AlF$_{3}$ (bulk) (space group R-3c), etch reaction AlF3(s) + 3 NH3(g) → Al(NH2)3(g) + 3 HF(g) by RPBE//r2SCAN+rVV10 (remark: only r2SCAN+rVV10 has a lab check's verdict) => energy change of the overall reaction per etched atom 4.82 eV
electron-impact ion-pair formation from gas-phase BH$_{2}$I giving BH$_{2}$⁺ and I⁻ by B2GP-PLYP-D3(BJ)//ωB97X-D3(BJ) (remark: not checked against measurements) => thermochemical onset at 0 K 8.92 eV
interstitial H in amorphous In-Al-Zn oxide (In:Al:Zn = 3:1:2), charge +1, as a hydroxyl whose O is bonded to Zn at 1.94 Å, In at 2.20 Å, with the next O 1.84 Å from H by r2SCAN (remark: a learned potential made the glass; this method's wavenumbers just missed their lab check) => harmonic ν(O-H) 3369 1/cm, bond length d(O-H) 0.982 Å, Bader charge of the hydrogen atom 0.59 e
SiF-covered Ni/Si-terminated NiSi(111), 1.16 nm² surface supercell by rev-vdW-DF2 (remark: not checked against measurements; the surface itself rearranges; at best metastable in rev-vdW-DF2) => adlayer formation energy per adsorbate at 11.2 nm⁻², from HF(g), SiH$_{4}$(g) and H$_{2}$(g) -1.36 eV
bare amorphous InGaZnO4, O atom (bonded to C and Al, and to Zn of the surface) of intact adsorbed AlMe2(OiPr), coverage 0.86 per nm² by HSE06 ΔSCF on r2SCAN+rVV10 geometries (remark: not checked against measurements; one small patch, and a learned potential made the glass) => O 1s binding energy shift relative to O bonded to C and Al in gas-phase AlMe2(OiPr) 0.55 eV
CNH(a) → CN(a) + H(a) on the Si-terminated (10$\bar{1}$2) face of TaSi$_{2}$ by rev-vdW-DF2 (remark: this method missed its lab check; the surface itself rearranges; the barrier may be far too high, as the path may not begin at the reactant's lowest pose) => barrier height from the adsorbed reactant to the transition state 1.34 eV
polar orthorhombic (Pca21) Hf$_{0.5}$Zr$_{0.5}$O$_{2}$ with Ce on 6.25% of the cation sites, (111) epitaxial film, biaxial strain of +1%, alloy modelled by one Hf$_{15}$Zr$_{15}$Ce$_{2}$O$_{64}$ SQS, spatially uniform switching by oxygen transit through the metal planes, via Pbcm by r2SCAN (remark: the same calculation in r2SCAN+rVV10 missed its lab check; real films switch at far lower fields) => forward-switching intrinsic E$_{c}$, from the steepest gradient of the energy–polarization path 16.1 MV/cm, ideal coercive field from the steepest point of the switching energy profile, backward 16.4 MV/cm
pristine Pt(111), MoO2Cl2 adsorbed on a full inhibitor layer of bis(dimethylamino)dimethylsilane (bound by SiMe2(NMe2)2 → SiC6H17N2* + ½ H2; 1.2 per nm²), less one molecule per cell,, 1.67 nm² surface unit cell by optB88-vdW//r2SCAN+rVV10 (remark: not checked against measurements) => energy change on adsorption of the intact molecule (negative if bound) -1.10 eV
gaseous Ti(OMe)4 by PBE0-D3(BJ) => permanent dipole moment 0.08 D, E$_{HOMO}$ -7.65 eV, computed frontier orbital energy gap 7.07 eV, E$_{ZPE}$ 436.7 kJ/mol, standard absolute molar entropy, 298 K 522 J/(mol K), ω of the strongest IR band (harmonic) 1192 1/cm
AlN(10-10), with one NH2 on each top Al and one H on each top N, after adsorbing 8.6 HCl per nm², surface unit cell of 0.93 nm² by r2SCAN+rVV10 (remark: from a provisional projection) => ⟨ICOHP⟩ of intact Al–N back bonds, before modification, surface Al sites taking up 1 added Cl -5.41 eV, ICOHP_avg,after of retained Al–N back bonds for surface Al coordinated by 1 added Cl -5.49 eV
corundum (Al$_{2}$O$_{3}$), interstitial Al (Al$_\text{i}$), charge -2, spin 1/2, about C3 symmetry, nucleus: O with 4 Al at 1.82 to 2.00 Å, 3.67 Å from the atom with the most spin, mean of 3 alike by PBEsol on HSE06 geometries (remark: the state is in doubt) => isotropic hyperfine interaction with the oxygen-17 nucleus -1.74 MHz, anisotropic ¹⁷O hyperfine coupling constant b (A∥ = a + 2b) -0.30 MHz, ¹⁷O quadrupolar coupling constant C$_{Q}$ 2.08 MHz, spin density integrated over the atom's Voronoi cell 0.002 electrons
O$_{2}$* → 2 O* on Rh(211) by harmonic transition-state theory on r2SCAN+rVV10//rev-vdW-DF2 (remark: the same calculation in rev-vdW-DF2 missed its lab check on barriers; it probably has a faster way to split; the slab's lower magnetic state isn't used) => log10 k$_{fwd}$ (s⁻¹) at 200 °C 9.7, log10 k$_{fwd}$ (s⁻¹) at 300 °C 10.3, log10 k$_{fwd}$ (s⁻¹) at 400 °C 10.7, 300 °C reverse rate constant per site at unit coverages, log10(k/s⁻¹) -12.5, log10 of the reaction probability per incident gas molecule at 300 °C 0.0